Formula & Space group & Theory & Result & observed \\
\hline
HfTiMo$_{2}$ & Fm$\bar{3}$m & DFT-r2SCAN & net magnetic moment 0.0 μB/atom & - \\
CaTaO3(OH) & P21 & DFT-PBEsol & density 6.01 g/cm³ & - \\
α-LiN$_{3}$ & - & DFT-r2SCAN & density 1.85 g/cm³ & density = 1.83 g/cm³ (monoclinic) \\
ScGaP$_{2}$ & R3m & DFT-r2SCAN & formation energy -0.8 eV/atom & - \\
ThCr2Si2-type SmCo2P2 & - & DFT-r2SCAN & density 7.69 g/cm³; energy above competing phases -16 meV/atom; states at Fermi level 0.33 per eV per atom & - \\
BaAuGe$_{3}$ & I4mm & DFT-r2SCAN & resistivity at 300 K of a square wire 8 nm wide in r2SCAN 29.0 μΩ cm & - \\
LiPmCu$_{2}$As$_{2}$ & P$\bar{3}$m1 & r²SCAN with spin-orbit coupling & conductivity mass with 10²⁰ electrons per cm³ at 300 K 0.21 mₑ; conductivity mass with 10²⁰ holes per cm³ at 300 K 0.29 mₑ & - \\
cristobalite-type BAsO$_{4}$ & - & an optimally tuned hybrid (PBE-based, with a spin-orbit correction) & calculated excess of the least direct gap over the band gap, by the optimally tuned hybrid 0.38 eV & - \\